Ru(CH2CHCHCH2)(PhEt) adsorbed on Ru(0001) precovered with 7.5 H per nm², 1.59 nm² cell, PhEt: ethylbenzene / RPBE//rev-vdW-DF2 (remark: the same calculation in rev-vdW-DF2 missed its lab check on clean surfaces; a bond is so stretched that an adsorbate may be little more than its pieces) / adsorption energy (negative if bound) -0.33 eV / change in adsorption energy from the clean surface (positive if weaker) 0.41 eV